In3NAsSb (#8) by PET-MAD-S 1.6 (machine-learned potential) → bulk modulus B 62 GPa